DFT results

compound	space group	system	functional	remark	result
Ni5CoFeMn	Pmm2, no. 25	ε_biax = +1% in the (001) plane	MACE-MPA-0 (machine-learned potential)	-	E_strain 1.662 meV per atom; average in-plane stress (tensile positive) 2.296 GPa
Ca3Ag3PAs2	P-6	-2.4% biaxial strain in the (0001) plane	MACE-MPA-0 (machine-learned potential)	-	E_strain 9.329 meV per atom; average in-plane stress (tensile positive) -2.942 GPa
SnCu2Tl2S4	Ibam, no. 72	ε_biax = -1.2% in the (100) plane	GGA-PBEsol	-	E_strain 0.888 meV per atom; average in-plane stress (tensile positive) -0.476 GPa
ordered Sn0.25Si0.25Ge0.5	P3m1, no. 156	+3.6% [1-100] uniaxial strain, lateral dimensions fixed	GGA-PBE	-	E_strain 10.32 meV per atom; uniaxial stress (tension positive) 3.588 GPa
ordered Hg0.5Zn0.5Te	R3m, no. 160	+3% shear deformation between [1-100] and [0001]	MACE-MPA-0 (machine-learned potential)	-	E_strain 1.371 meV per atom; shear stress component 0.440 GPa
Cd8Ni3Ir3	C2/m, no. 12	ε_biax = +2.4% in the (010) plane	GGA-PBE	doubtful	E_strain 6.929 meV per atom
Ge7Sn	P3m1	+1% biaxial strain in the (0001) plane	PET-OMAD-S (machine-learned potential)	-	E_strain 1.941 meV per atom; average in-plane stress (tensile positive) 1.252 GPa
Sb2Se3 (antimony selenide)	Pnma, no. 62	uniaxially strained by +0.75% along [010]	MACE-MPA-0+D3(BJ) (machine-learned potential)	-	E_strain 0.189 meV per atom; uniaxial stress (tension positive) 0.284 GPa
HgZn3S4	P3m1	+3.38% shear strain between [1-100] and [11-20]	Stillinger-Weber (force field)	-	E_strain 2.070 meV per atom; shear stress component 0.904 GPa
SnLi2N2	P-3m1, no. 164	+1.5% [0001] uniaxial strain, lateral dimensions fixed	PBE+D3	-	E_strain 1.337 meV per atom; uniaxial stress (tension positive) 2.732 GPa
ilmenite-type manganese metagermanate	R-3, no. 148	uniaxially strained by -3.6% along [0001]	r²SCAN	doubtful	E_strain 9.255 meV per atom
AuPtLa2	Amm2, no. 38	+2.4% shear deformation between [010] and [100]	PET-MAD-S 1.6 (machine-learned potential)	-	E_strain 1.399 meV per atom; shear stress component 0.640 GPa
ordered Mg0.75Zn0.25O	Cmmm, no. 65	uniaxially strained by +1% along [100]	rigid-ion Morse (force field)	-	E_strain 0.754 meV per atom; uniaxial stress (tension positive) 2.545 GPa
2H-CuInO2	P63/mmc	-3% biaxial strain in the (0001) plane, other dimensions held	PET-OMAD-S (machine-learned potential)	-	E_strain 21.06 meV per atom; average in-plane stress (tensile positive) -8.717 GPa
Tl8C4Te2SeS	R3m	-2% biaxial strain in the (11-20) plane	r²SCAN	-	E_strain 5.248 meV per atom; average in-plane stress (tensile positive) -1.762 GPa
AuNi3	Imm2, no. 44	+1.5% biaxial strain in (010), no Poisson relaxation	EAM (force field)	-	E_strain 5.188 meV per atom; average in-plane stress (tensile positive) 4.161 GPa
PbSi2Ge3	Cm	+0.75% biaxial strain in the (100) plane	MACE-MPA-0 (machine-learned potential)	-	E_strain 0.621 meV per atom; average in-plane stress (tensile positive) 0.527 GPa
ordered In0.6Ga0.4P0.6As0.4	Imm2, no. 44	ε_biax = -0.5% in the (001) plane	GGA-PBEsol	-	E_strain 0.402 meV per atom; average in-plane stress (tensile positive) -0.490 GPa
ordered CdS0.5Te0.5	P3m1, no. 156	uniaxially strained by +1% along [11-20]	Stillinger-Weber (force field)	-	E_strain 0.588 meV per atom; uniaxial stress (tension positive) 0.635 GPa
InAlO3	R3	-1.5% biaxial strain in the (0001) plane, other dimensions held	MACE-MPA-0 (machine-learned potential)	-	E_strain 7.146 meV per atom; average in-plane stress (tensile positive) -6.799 GPa
ordered Al0.5In1.5O3	R3, no. 146	ε_biax = -0.8% in the (11-20) plane	SevenNet-l3i5 (machine-learned potential)	-	E_strain 1.254 meV per atom; average in-plane stress (tensile positive) -2.124 GPa
ordered W0.5Mo0.5	Pmm2, no. 25	+2.4% [010] uniaxial strain, lateral dimensions fixed	PET-OMAD-S (machine-learned potential)	-	E_strain 11.07 meV per atom; uniaxial stress (tension positive) 9.305 GPa
wurtzite copper(I) chloride	-	ε_biax = +3% in the (0001) plane	PET-OMat-S (machine-learned potential)	-	E_strain 7.364 meV per atom; average in-plane stress (tensile positive) 2.104 GPa
ordered HgS0.5Te0.5	P3m1, no. 156	ε_biax = -1% in the (0001) plane	r²SCAN	-	E_strain 1.515 meV per atom; average in-plane stress (tensile positive) -0.774 GPa
bcc iron	-	uniaxially strained by -2.4% along [001]	EAM (force field)	-	E_strain 2.665 meV per atom; uniaxial stress (tension positive) -2.899 GPa
ordered Mg0.5Cd0.5S0.5Se0.5	P3m1, no. 156	-2.4% biaxial strain in (10-10), no Poisson relaxation	GGA-PBE	-	E_strain 10.77 meV per atom; average in-plane stress (tensile positive) -2.851 GPa
CdInAlO4	R3m	-1.5% uniaxial strain along [0001], other dimensions held	MACE-MPA-0 (machine-learned potential)	-	E_strain 2.505 meV per atom; uniaxial stress (tension positive) -4.286 GPa
rock-salt tin selenide	Fm-3m, no. 225	+2.4% biaxial strain in (110), no Poisson relaxation	PET-OMat-S (machine-learned potential)	-	E_strain 10.25 meV per atom; average in-plane stress (tensile positive) 2.315 GPa
InGaZnO4 (IGZO)	R3m, no. 160	uniaxially strained by +0.75% along [1-100]	PET-OMat-S (machine-learned potential)	-	E_strain 0.310 meV per atom; uniaxial stress (tension positive) 1.107 GPa
Sn4Pb4CuAu	C2, no. 5	ε_biax = -1% in the (001) plane	PET-OMat-S (machine-learned potential)	-	E_strain 1.071 meV per atom; average in-plane stress (tensile positive) -0.631 GPa
WMo3Se8	P-6m2	+4.5% shear strain between [0001] and [11-20]	PET-MAD-S 1.6+D3(BJ) (machine-learned potential)	-	E_strain 1.115 meV per atom; shear stress component 0.139 GPa
wurtzite beryllium telluride	P63mc, no. 186	uniaxially strained by +1.5% along [11-20]	PET-OMat-S (machine-learned potential)	-	E_strain 1.538 meV per atom; uniaxial stress (tension positive) 1.426 GPa